tungsten carbide [P-6m2, No. 187], Bi diffusing by the vacancy mechanism, on W's site, paired with a vacancy of W / optB86b-vdW on r2SCAN geometries (remark: not checked against measurements) / solute–vacancy binding energy (positive = attractive): 1.46 eV
C dangling bond (backed by three Si, a C adatom over a second-layer C) with added NH2 near the interface of SiO2 on the polar faces of 4H-SiC, 0.4 Å into the amorphous SiO2 from interface 1, the Si face, (0001), of 4H-SiC against SiO2 / HISS (remark: one site in one model; the site was built around H, so may be tight; a lower structure may be missing; the passivant also bonds to other atoms; the defect moves or rebonds away from this site; not checked against measurements) / binding energy (positive if bound) relative to a free NH₂ radical, charge +1 before and after: 3.08 eV / binding energy (positive if bound) relative to a free NH2 radical (Fermi level at the VBM of 4H-SiC): 4.44 eV / binding energy (positive if bound) relative to a free NH2 radical (Fermi level at mid-gap of 4H-SiC): 3.08 eV
silicon carbide [F-43m, No. 216], substitutional Mg on the Si site at a perfect screw dislocation, Burgers vector 1/2⟨110⟩, line along ⟨110⟩, core structure: glide set, reconstructed with a double period, one defect per 12.3 Å of line / HSE06 on r2SCAN geometries (remark: the same calculation in r2SCAN missed its lab check in Si) / defect–dislocation binding energy at E_F = E_V + 0.49 eV, positive for attraction: 2.31 eV / defect–dislocation binding energy at E_F = E_V + 2.23 eV, positive for attraction: 1.27 eV
alpha-gallium nitride, B_{Ga}–Mg_{Ga} complex, charge 0, spin 1/2, about C1 symmetry, nucleus: Ga with 4 N at 1.92 to 1.94 Å, 1.93 Å from the atom with the most spin / DD-PBE0 on HSE06 geometries / ⁶⁹Ga quadrupole coupling constant: 11.0 MHz / spin-up minus spin-down electron count in the atom's Voronoi cell: -0.004 electrons